Calculated properties

Hg(AsF6)Br (space group P1)
functional: r2SCAN+rVV10
heat of formation: -1.94 eV per atom

LaGa0.75Ti0.25O3 (space group Pnma), random substitutional alloy
functional: r2SCAN+U
heat of formation: -3.18 eV per atom